monoclinic LaCuSe2 (No. 14) / r²SCAN+rVV10 / theoretical lowest direct bandgap: 0.21 eV
monoclinic K2Ag2PbF6 (No. 12) / hybrid DFT (HSE06) / theoretical lowest direct bandgap: 4.42 eV / theoretical SOC-corrected band gap: 4.10 eV / theoretical smallest direct gap including spin–orbit coupling (SOC): 4.30 eV
tetragonal MgTi2NiIr2Al2 (No. 115) / DFT (r2SCAN) / theoretical lowest direct bandgap: 0.24 eV / theoretical SOC-corrected band gap: 0.25 eV
rhombohedral KCd4SbP2 (No. 166) / hybrid DFT (HSE06) / theoretical lowest direct bandgap: 0.40 eV / theoretical SOC-corrected band gap: 0.18 eV / theoretical smallest direct gap including spin–orbit coupling (SOC): 0.18 eV
Cs2SiBrCl5 (I4mm) / hybrid DFT (HSE06) / theoretical lowest direct bandgap: 3.99 eV / theoretical SOC-corrected band gap: 3.86 eV / theoretical smallest direct gap including spin–orbit coupling (SOC): 3.86 eV
monoclinic K3Sm2AcTe6 (No. 12) / hybrid DFT (HSE06) (remark: 4f levels left out) / theoretical lowest direct bandgap: 2.57 eV / theoretical SOC-corrected band gap: 1.81 eV / theoretical smallest direct gap including spin–orbit coupling (SOC): 2.43 eV
CdFe2AsO4 (C2/c) / hybrid DFT (HSE06) / theoretical lowest direct bandgap: 0.72 eV
tetragonal GdYSe2F2 (No. 99) / hybrid DFT (HSE06) / theoretical lowest direct bandgap: 1.83 eV
trigonal CsBiVI6 (No. 149) / r²SCAN+U+rVV10 / theoretical lowest direct bandgap: 2.46 eV / theoretical SOC-corrected band gap: 1.45 eV
orthorhombic ordered TiI0.5Br1.5 (No. 31) / hybrid DFT (HSE06) / theoretical lowest direct bandgap: 2.74 eV / theoretical SOC-corrected band gap: 2.55 eV
CeNiF6 (Fm-3m) / r²SCAN+U / theoretical lowest direct bandgap: 2.14 eV
triclinic RbAgAuBr6 (No. 1) / hybrid DFT (HSE06) / theoretical lowest direct bandgap: 1.37 eV / theoretical SOC-corrected band gap: 1.03 eV
triclinic NiNp3O10 (No. 2) / hybrid DFT (HSE06) / theoretical lowest direct bandgap: 2.93 eV
rhombohedral Co2ScSnO6 (No. 146) / hybrid DFT (HSE06) / theoretical lowest direct bandgap: 3.95 eV / theoretical SOC-corrected band gap: 3.76 eV
Rb2PtCl2F4 (I4/mmm) / hybrid DFT (HSE06) / theoretical lowest direct bandgap: 3.49 eV / theoretical SOC-corrected band gap: 3.35 eV / theoretical smallest direct gap including spin–orbit coupling (SOC): 3.35 eV
orthorhombic K2Hg(BrO3)2(NO3)2 (No. 58) / DFT (r2SCAN) / theoretical lowest direct bandgap: 2.87 eV / theoretical SOC-corrected band gap: 2.86 eV